Calculated properties

Meep, on r2SCAN with the gap of HSE06 run on MgSbF5 (P21/c) finished: extinction ratio of the wire grid at 193 nm = 4.2 dB, TM transmittance of the wire-grid polarizer at 193 nm = 76 %
Meep, on r2SCAN run on Sr3Bi2O (Pbam) finished: extinction ratio of the wire grid at 193 nm = 12.9 dB, TM transmittance of the wire-grid polarizer at 193 nm = 25 %
Meep, on r2SCAN+rVV10 run on Th4SiBi3 (P2/c) finished: extinction ratio of the wire grid at 193 nm = 15.1 dB, TM transmittance of the wire-grid polarizer at 193 nm = 32 %
Meep, on r2SCAN run on BaTl2Pb4 (C2/m) finished: extinction ratio of the wire grid at 193 nm = 3.3 dB, TM transmittance of the wire-grid polarizer at 193 nm = 23 %